Calculated properties

α-aluminum(III) oxide, missing Al atom, charge 0, spin 3/2, about C3 symmetry | DD-PBE0 on HSE06 geometries (remark: the ground state is unsure) | total spin population on the Al atoms: -0.04 electrons | total spin population on the O atoms: 3.04 electrons